{"formula": "[Ta(C4H3O5)(OH)3]− in water", "case": "octahedral, singlet, ligand bound by 1 alcohol O and 2 carboxyl O; ligand, in any protonation state: L-malate", "xc": "ωB97M-V/SMD//B3LYP-D4 with 12 explicit outer waters", "total intrinsic atomic orbital charge on the outer waters [e]": -0.16}
{"formula": "aqueous species Ce(C6H4NO2)(H2O)7²⁺", "case": "capped square antiprismatic, doublet, ligand bound by 1 carboxyl O and 1 ring N; ligand, in any protonation state: picolinate", "xc": "ωB97M-V/SMD//B3LYP-D4 with 12 explicit outer waters", "total intrinsic atomic orbital charge on the outer waters [e]": 0.52}
{"formula": "[Cr(C2H8N2)2(H2O)2]³⁺(aq)", "case": "octahedral, quartet, ligand bound by 4 amine N; ligand, in any protonation state: ethylenediamine", "xc": "ωB97M-V/SMD//B3LYP-D4 with 12 explicit outer waters", "total intrinsic atomic orbital charge on the outer waters [e]": 0.51}
{"formula": "aqueous species Cr(NH2OH)(OH)(H2O)4²⁺", "case": "octahedral, quartet, ligand bound by 1 O on N, protonated at amine N; ligand, in any protonation state: hydroxylamine", "xc": "ωB97M-V/SMD//B3LYP-D4 with 12 explicit outer waters", "total intrinsic atomic orbital charge on the outer waters [e]": 0.54}
{"formula": "aqueous species Co(C4H5O6)(H2O)4²⁺", "case": "octahedral, singlet, ligand bound by 1 alcohol OH and 1 carboxyl O, protonated at alcohol O, carboxyl O and coordinated alcohol O; ligand, in any protonation state: L-tartrate", "xc": "ωB97M-V/SMD//B3LYP-D4 with 12 explicit outer waters", "total intrinsic atomic orbital charge on the outer waters [e]": 0.81}
{"formula": "[Ta(C2H2O3)(OH)4]− in water", "case": "octahedral, singlet, ligand bound by 1 alcohol O and 1 carboxyl O; ligand, in any protonation state: glycolate", "xc": "ωB97M-V/SMD//B3LYP-D4 with 12 explicit outer waters", "total intrinsic atomic orbital charge on the outer waters [e]": -0.28}
{"formula": "aqueous [Cd(C3H4N2)2(H2O)4]²⁺", "case": "octahedral, singlet, ligand bound by 2 ring N, protonated at ring N ×2; ligand, in any protonation state: imidazole", "xc": "ωB97M-V/SMD//B3LYP-D4 with 12 explicit outer waters", "total intrinsic atomic orbital charge on the outer waters [e]": 0.54}
{"formula": "aqueous [La(C2H4NO2)(OH)(H2O)6]⁺", "case": "square antiprismatic, singlet, ligand bound by 1 carboxyl O; ligand, in any protonation state: glycinate", "xc": "ωB97M-V/SMD//B3LYP-D4 with 12 explicit outer waters", "total intrinsic atomic orbital charge on the outer waters [e]": 0.02}
{"formula": "[Hg(NH2OH)(OH)(H2O)]⁺(aq)", "case": "T-shaped, singlet, ligand bound by 1 amine N, protonated at O on N; ligand, in any protonation state: hydroxylamine", "xc": "ωB97M-V/SMD//B3LYP-D4 with 12 explicit outer waters", "total intrinsic atomic orbital charge on the outer waters [e]": 0.26}
{"formula": "[TaO(C9H6NO)(OH)3]− in water", "case": "octahedral, singlet, ligand bound by 1 phenolic O and 1 ring N; ligand, in any protonation state: 8-hydroxyquinolinate", "xc": "ωB97M-V/SMD//B3LYP-D4 with 12 explicit outer waters", "total intrinsic atomic orbital charge on the outer waters [e]": -0.27}
{"formula": "aqueous [Ga(C7H4O3)(H2O)4]⁺", "case": "octahedral, singlet, ligand bound by 1 carboxyl O and 1 phenolic O; ligand, in any protonation state: salicylate", "xc": "ωB97M-V/SMD//B3LYP-D4 with 12 explicit outer waters", "total intrinsic atomic orbital charge on the outer waters [e]": 0.46}
{"formula": "[WO3(C2H4NO2)(C2H5NO2)]− in water", "case": "octahedral, singlet, ligand bound by 1 amine N and 2 carboxyl O, protonated at amine N; ligand, in any protonation state: glycinate", "xc": "ωB97M-V/SMD//B3LYP-D4 with 12 explicit outer waters", "total intrinsic atomic orbital charge on the outer waters [e]": -0.36}
{"formula": "aqueous [Fe(C3H4N2)2(OH)(H2O)3]²⁺", "case": "octahedral, sextet, ligand bound by 2 ring N, protonated at ring N ×2; ligand, in any protonation state: pyrazole", "xc": "ωB97M-V/SMD//B3LYP-D4 with 12 explicit outer waters", "total intrinsic atomic orbital charge on the outer waters [e]": 0.47}
{"formula": "Pb(C3H2O4)2(H2O)²⁻ ion in water solution", "case": "seesaw, singlet, ligand bound by 3 carboxyl O; ligand, in any protonation state: malonate", "xc": "ωB97M-V/SMD//B3LYP-D4 with 12 explicit outer waters", "total intrinsic atomic orbital charge on the outer waters [e]": -0.68}
{"formula": "aqueous [Ge(H2PO4)(OH)(H2O)]", "case": "trigonal pyramidal, singlet, ligand bound by 1 phosphoryl O, protonated at phosphoryl O ×2; ligand, in any protonation state: phosphate", "xc": "ωB97M-V/SMD//B3LYP-D4 with 12 explicit outer waters", "total intrinsic atomic orbital charge on the outer waters [e]": 0.15}
{"formula": "water-solvated [NbO(C3H2O4)(C3H3O4)(H2O)2] complex", "case": "pentagonal bipyramidal, singlet, ligand bound by 4 carboxyl O, protonated at carboxyl O; ligand, in any protonation state: malonate", "xc": "ωB97M-V/SMD//B3LYP-D4 with 12 explicit outer waters", "total intrinsic atomic orbital charge on the outer waters [e]": 0.18}
{"formula": "aqueous [Hf(C9H6NO)(OH)3(H2O)]", "case": "octahedral, singlet, ligand bound by 1 phenolic O and 1 ring N; ligand, in any protonation state: 8-hydroxyquinolinate", "xc": "ωB97M-V/SMD//B3LYP-D4 with 12 explicit outer waters", "total intrinsic atomic orbital charge on the outer waters [e]": -0.11}
{"formula": "aqueous [Hf(C2H3NO2)(OH)4]²⁻", "case": "octahedral, singlet, ligand bound by 1 O on N and 1 carbonyl O; ligand, in any protonation state: acetohydroxamate", "xc": "ωB97M-V/SMD//B3LYP-D4 with 12 explicit outer waters", "total intrinsic atomic orbital charge on the outer waters [e]": -0.67}
{"formula": "aqueous [GeCl(OH)(H2O)]", "case": "trigonal pyramidal, singlet", "xc": "ωB97M-V/SMD//B3LYP-D4 with 12 explicit outer waters", "total intrinsic atomic orbital charge on the outer waters [e]": 0.06}
{"formula": "aqueous species Cr(C6H5O2)(H2O)4²⁺", "case": "octahedral, quartet, ligand bound by 1 phenolic O and 1 phenolic OH, protonated at coordinated phenolic O; ligand, in any protonation state: catecholate", "xc": "ωB97M-V/SMD//B3LYP-D4 with 12 explicit outer waters", "total intrinsic atomic orbital charge on the outer waters [e]": 0.73}
{"formula": "aqueous species La(C4H5O6)(H2O)8²⁺", "case": "tricapped trigonal prismatic, singlet, ligand bound by 1 carboxyl O, protonated at alcohol O ×2 and carboxyl O; ligand, in any protonation state: L-tartrate", "xc": "ωB97M-V/SMD//B3LYP-D4 with 12 explicit outer waters", "total intrinsic atomic orbital charge on the outer waters [e]": 0.39}
{"formula": "[Ge(C6H5O7)]− in water", "case": "trigonal pyramidal, singlet, ligand bound by 1 alcohol O and 2 carboxyl O, protonated at carboxyl O; ligand, in any protonation state: citrate", "xc": "ωB97M-V/SMD//B3LYP-D4 with 12 explicit outer waters", "total intrinsic atomic orbital charge on the outer waters [e]": -0.37}
{"formula": "[V(NH2OH)(H2O)5]³⁺(aq)", "case": "octahedral, triplet, ligand bound by 1 O on N, protonated at amine N; ligand, in any protonation state: hydroxylamine", "xc": "ωB97M-V/SMD//B3LYP-D4 with 12 explicit outer waters", "total intrinsic atomic orbital charge on the outer waters [e]": 0.90}
{"formula": "[Ce(C6H4O2)2(H2O)4]− in water", "case": "dodecahedral, doublet, ligand bound by 4 phenolic O; ligand, in any protonation state: catecholate", "xc": "ωB97M-V/SMD//B3LYP-D4 with 12 explicit outer waters", "total intrinsic atomic orbital charge on the outer waters [e]": -0.41}